DFT (PBEsol) predicts that the Co9Ta2W (0001) surface [R-3m] (t_film = 12.3 Å) has a mean nearest-neighbour distance of 2.451 angstrom, a film thickness measured between the outermost atomic centers of 10.22 angstrom and a smallest interatomic separation of 2.404 angstrom.
DFT (PBEsol) predicts that the Al7Mg (11-20) surface [R-3m] (t_film = 7.2 Å) has a mean nearest-neighbour distance of 2.784 angstrom, a film thickness measured between the outermost atomic centers of 6.335 angstrom and a smallest interatomic separation of 2.740 angstrom.